Calculated properties

- methyl-functionalized amorphous SiO2 (model of SiOCH) with 2.8 Si-CH3/nm² and 1.4 OH/nm², reaction O-H* + SiMe2(nOct)(NMe2) → O-SiMe2(nOct)* + HNMe2 (SiMe2(nOct)(NMe2) = (dimethylamino)dimethyl(octyl)silane), simulation cell cross-section 2.90 nm²: rev-vdW-DF2//r2SCAN+rVV10 (remark: r2SCAN+rVV10 missed its lab check on barriers; one patch of a glass that a learned potential made; the slab may have a lower form) activation barrier (from the adsorbed state) 0.61 eV, transition-state energy (relative to the separated reactants) -0.40 eV